Computed values

Task: estimate the DFT-r2SCAN result for NiSrW2 (I4/mmm).
Answer: net spin moment 0.00 μB/atom

Q: What does r2SCAN+U give for AuCrCuO5 (Pbcm)?
A: The average volume per atom is 14.4 Å^3/atom.